Computed values

Q: What does DFT (r2SCAN) give for RbCd₄P₂As (No. 123)?
A: The ΔE_f is -0.29 eV atom⁻¹.

Q: What does hybrid DFT (HSE06) give for Ba₂CoSn (No. 160)?
A: The ΔE_f is -0.38 eV atom⁻¹.

Task: estimate the DFT-PBEsol result for calcium disulphide (CaS₂) (No. 63).
Answer: ΔE_f -1.32 eV atom⁻¹

Task: estimate the DFT (LDA) result for Cs3KRb2Au3Cl3 (Cm) (remark: doubtful: it includes the strain energy of another functional's geometry).
Answer: ΔE_f -1.05 eV atom⁻¹

Task: estimate the optB88-vdW result for RbNbS₃ (No. 38) (remark: doubtful: it includes the strain energy of another functional's geometry).
Answer: ΔE_f -1.23 eV atom⁻¹

Task: estimate the TM result for Hf2PdN (R-3m).
Answer: ΔE_f -1.15 eV atom⁻¹

Task: estimate the MACE-MPA-0 (machine-learned potential) result for Ca₂LaNbO₆ (No. 12).
Answer: ΔE_f -3.14 eV atom⁻¹

Task: estimate the MACE-MPA-0+D3(BJ) (machine-learned potential) result for AgInSnSe4 (I-4).
Answer: ΔE_f -0.39 eV atom⁻¹